Calculated properties

otherwise unpassivated Si(001)-(2×1), reaction H* + H* → H2(g) (recombinative desorption) at facing atoms of two dimer rows (Si-H and Si-H), 2.36 nm² surface cell / HSE06-D3(BJ)//r2SCAN+rVV10 (remark: r2SCAN+rVV10 missed its lab check on barriers; a bare dimer is flat rather than buckled in some state; a spin crossing wasn't calculated; a state with two lone dangling bonds may have a lower, spin-polarized form; its electronic state is in doubt) / energy barrier 2.54 eV / reverse barrier from the adsorbed products 0.49 eV
amorphous InGaZnO4 (cooled at 3 K/ps), In atom (bonded to 6 O; 3.15 Å from the defect) at interstitial H (charge -1; as a hydroxyl; nearest metals Ga at 2.4 Å, Ga at 2.4 Å, Zn at 2.5 Å, In at 3.1 Å and In at 3.2 Å) / HSE06 on r2SCAN geometries (remark: such values missed their lab check, which had only other elements; a learned potential made the glass; metals trap two of the electrons, and in HSE06 such forms are almost never as stable as charge +1; includes a lasting rearrangement of the glass) / ¹¹⁵In C_Q 275 MHz
amorphous Ga-Zn oxide (Ga:Zn = 1:2), O atom (bonded to 1 Ga and 2 Zn at 1.81 to 1.95 Å) (the higher in coupling of 2 such), defect-free, quenched sample 1 / r2SCAN with semicore states (remark: such values missed their lab check; a learned potential made the glass) / nuclear quadrupole coupling constant C_Q of ¹⁷O 4.73 MHz
wurtzite ZnO(0001) film sandwiched between two Au(111) electrodes under short-circuit boundary conditions, t_FE = 8 cation layers, Au (FCC) strained to match the FE, single domain, abrupt metal/FE interfaces / PBEsol in Quantum ESPRESSO on r2SCAN+rVV10 geometries (remark: not checked against measurements; an electrode reconstructed; carriers spilled into the film in r2SCAN+rVV10, so barriers and fields reflect a pinned band edge, not the interface) / internal electric field along the film normal (positive along the polarization) -2.5 MV/cm
gas-phase reaction CH3C(O)NCH2 → CH2NCO + CH3 / a collision-limit estimate on ωB97M-V//PBE0-D3(BJ) with Lindemann falloff (remark: not checked against measurements) / log10 of the upper limit to the rate constant in s⁻¹ at 300 °C in 100 Pa of N2 -8.4
clean C54-TiSi2(001), reaction C4H7O* → C3H7* + CO* at a full inhibitor layer of butanal (bound by butanal → C4H7O* + H*; 3.8 per nm²), 1.57 nm² supercell / transition-state theory on rev-vdW-DF2//r2SCAN+rVV10 (remark: r2SCAN+rVV10 missed its lab check on layers' densities and losses; the products may lie far above their lowest places; the slab has a lower form) / log10(k_rev/s⁻¹) at 250 °C 12.1
gas-phase dissociative electron attachment e⁻ + TiCpH → TiCp⁻ + H / r2SCAN-D4//ωB97X-D3(BJ) (remark: not checked against measurements; a ground state's spin is unsure; an electronic state is unsure) / thermochemical threshold at 0 K 2.69 eV
gas-phase reaction V(OEt)4 + NH3 → V(NH2)(OEt)3 + EtOH / ωB97M-V//PBE0-D3(BJ) (remark: not checked against measurements; the barrier from the reactants' complex may be much higher) / one-step barrier height in enthalpy at 298 K with respect to the free reactants 53.6 kJ mol⁻¹ / one-step free-energy barrier at T = 298 K and p = 1 bar, measured from the isolated reactants 104 kJ mol⁻¹ / one-step free-energy barrier at T = 500 K and p = 1 bar, measured from the isolated reactants 139 kJ mol⁻¹ / one-step free-energy barrier at T = 700 K and p = 1 bar, measured from the isolated reactants 172 kJ mol⁻¹